Computed values

a Pca2_1 Hf₀.₅Zr₀.₅O₂(111) ferroelectric capacitor with Rh(111) electrodes under short-circuit boundary conditions (6 cation planes thick, ordered alloy, fcc Rh strained to fit the film, abrupt single-domain model, polarization counted from cubic fluorite, with 1/2 O added for each outermost cation at its top interface, at the bottom electrode) was studied in PBEsol on r2SCAN+rVV10 geometries (remark: the same calculation in r2SCAN+rVV10 missed its lab check; includes any change in the interface's bonding), where its ΔΦB for electrons (P away from electrode − P toward electrode) equals -0.03 eV. a shorted Hf₀.₅Zr₀.₅O₂ FeCAP (Pca21 phase, (001) orientation) with ZrN(110) on both sides (8-cation-layer ordered-alloy film, NaCl-type ZrN coherently strained to it, single domain, atomically abrupt interfaces, cubic fluorite as the polarization reference) was studied in RPBE on r2SCAN+rVV10 geometries (remark: the same calculation in r2SCAN+rVV10 missed its lab check; the electrode is strained by up to 6.4%; an electrode reconstructed; includes any change in the interface's bonding), where its ΔΦB for electrons (P away from electrode − P toward electrode) equals 0.24 eV. a short-circuited SrVO₃(001)/ZrO₂(001)/SrVO₃(001) capacitor with a polar Pca2_1 film and VO₂-terminated electrodes (8-cation-plane film, cubic perovskite SrVO₃ lattice-matched to the film, atomically abrupt single-domain model, cubic fluorite (Fm-3m) reference for P) was studied in LDA on r2SCAN+rVV10 geometries (remark: the same calculation in r2SCAN+rVV10 missed its lab check; the electrode is strained by up to 6.3%; an electrode reconstructed; sensitive to spin; includes any change in the interface's bonding), where its ΔΦB for electrons (P away from electrode − P toward electrode) equals -1.37 eV. a shorted capacitor of tetragonal (P4mm) PbZr0.5Ti0.5O3 (001) between Cu(001) electrodes (16 cation planes thick, ending in (Zr,Ti)O2 below and PbO above, ordered alloy, fcc Cu strained to fit the film, single domain, at the top electrode) was studied in PBEsol with a finer k-mesh on r2SCAN+rVV10 geometries (remark: the same calculation in r2SCAN+rVV10 missed its lab check; an interface reacted; a band edge may be pinned at the Fermi level; includes any change in the interface's bonding), where its ΔΦB for electrons (P away from electrode − P toward electrode) equals 0.06 eV.